Simulation summary

unpassivated Si(100) reconstructed into asymmetric dimers with p(2×2) periodicity, band of the rock of CH3 bonded to Si (mixed with the antisymmetric Si-C stretch of CH3 bonded to Si; the 3rd highest in wavenumber of 3 such; 2 modes per cell) at the reacting site after the step SiMe3(NMe2) → SiMe3* + NMe2*, 1.2 nm² cell by PBEsol (remark: not checked against measurements; the product may have lower forms; rough, from few k-points) -> infrared intensity (per cell, summed over both in-plane directions) 17 km/mol